DFT results

| crystal | case | functional | remark | initial-state Zn 1s core-level binding energy shift relative to the Zn average in the defect-free film [eV] | Zn 1s BE shift (initial state only, same atom, defective minus pristine) [eV] |
|---|---|---|---|---|---|
| amorphous InGaZnO4 (cooled at 3 K/ps) | Zn atom (bonded to 4 O; 3.76 Å from the defect) at interstitial H (charge +1; as a hydroxyl; nearest metals Zn at 2.4 Å, Zn at 2.5 Å, In at 2.7 Å, Ga at 2.7 Å and Zn at 2.8 Å) | DFT (r2SCAN) | not checked against measurements; a learned potential made the glass; includes a lasting rearrangement of the glass; without the cell's charged background, about 0.2 eV higher per unit of positive charge; with the core hole its sign may differ | 0.71 | -0.02 |